[r²SCAN] ZnInGaO4 (#160), Ir at the Zn position (Ir(Zn)), ordered model, charge +3: smallest eigenvalue of the on-site force-constant matrix of Ir = 34.1 eV/Å², on-site force constant of Ir along the intermediate principal axis = 48.2 eV/Å², on-site spring constant k_max of iridium in the direction of greatest stiffness = 48.2 eV/Å²